Simulation summary

In the lab, NbO2 (P42/mnm) shows a formation enthalpy of -797 kJ/mol, or -2.75 eV/atom (rutile type).
Task: estimate the MACE-MPA-0 (machine-learned potential) result for rutile niobium dioxide [P4₂/mnm].
Answer: energy of formation -2.6 eV per atom

Task: estimate the r²SCAN result for LiBa₂PtO₆ [P4/mmm].
Answer: volume 13 Å³ per atom

Task: estimate the GGA-PBEsol result for MoCu₂ [I4/mmm].
Answer: density of states within about 0.2 eV of the Fermi level 0.635 states/eV per atom, mean Fermi velocity 5.332 10⁵ m/s, shear modulus (Hill average) 70.43 GPa, Young's modulus (Hill average) 189.6 GPa, elastic constant C11 303.3 GPa and elastic constant C12 143.8 GPa

Q: What does r²SCAN give for Ba4Zr3Se10 [I4/mmm]?
A: The calculated band gap is 0.4 eV.

Task: estimate the GGA-PBEsol result for MoB4 [Immm].
Answer: density of states within about 0.2 eV of the Fermi level 0.080 states/eV per atom, shear modulus (Hill average) 252.8 GPa, Young's modulus (Hill average) 588.3 GPa, Poisson's ratio (Hill average) 0.164, longitudinal speed of sound in a polycrystal 10.68 km/s and transverse speed of sound in a polycrystal 6.769 km/s

Task: estimate the HSE result for Rh₂CoBi [I4/mmm] (uud spin arrangement).
Answer: density of states within about 0.4 eV of the Fermi level 0.286 states/eV per atom, spin polarisation near the Fermi level -3.59 % and largest spin moment on one atom 2.372 μB

Q: What does r²SCAN give for BaSrYFeO6 [F-43m] (remark: doubtful)?
A: The hole mass (harmonic mean over directions) is 1.371 m_e.

Q: What does MS0 give for NiAg₄ [I4/mmm]?
A: The density of states within about 0.2 eV of the Fermi level is 0.521 states/eV per atom.